Calculated properties

Calculations on the (11-20) surface of V3Cr2Al2 [R-3m] (10.5 Å film) with MACE-MPA-0 (machine-learned potential) yield a surface energy of 2.1 J/m2.
With HSE06, we obtain for a neutral vacancy on the As sublattice (V_{As}) (site 1 of 3) in Al₆PAs₅ [P-4m2, No. 115] (simulation box of 48 atoms) (remark: doubtful) a calculated widest gap near the Fermi level of 1.031 eV and a net spin moment of the cell of 1 μB.
Calculations on neutral Se on the Sb site (Se_{Sb}) (next to 1 S) in Sb₆S₂Se₂Te₅ [P-1, No. 2] (pure-element reservoirs, 30-atom supercell) with PBEsol+D3(BJ) (remark: doubtful: it includes the strain energy of another functional's geometry) yield a formation energy of 1.1 eV.
With HSE06, we obtain for CuSn₂As₃ [Cc, No. 9] (remark: doubtful: it includes the strain energy of another functional's geometry) a formation energy of -0.1 eV/atom.
Calculations on HfPtTe₄ [P-3m1, No. 164] with r²SCAN+rVV10 (remark: doubtful) yield a density of states within about 0.4 eV of the Fermi level of 0.214 states/eV per atom.
With MS0, we obtain for a neutral vacancy on the N sublattice (V_{N}) in ordered Sc₁.₅Al₁.₅NO₃ [C2/m, No. 12] (simulation box of 28 atoms) a net spin moment of the cell of 0.998 μB and a largest spin moment on one atom of 0.279 μB.
With r²SCAN+D3(BJ)-ATM, we obtain for a (010) slab of SrVO₃ [P2₁/m, No. 11] (7.9-Å-thick slab) a largest spin moment on one atom of 0.810 μB.
With r²SCAN, we obtain for Co substituting for Mn in La2MnAuN [P4/mmm] (16.7% Co) (remark: doubtful) a density of states within about 0.4 eV of the Fermi level of 0.663 states/eV per atom, a spin polarisation near the Fermi level of -2.85 %, a net spin moment of the cell of 15.58 μB and a largest spin moment on one atom of 3.364 μB.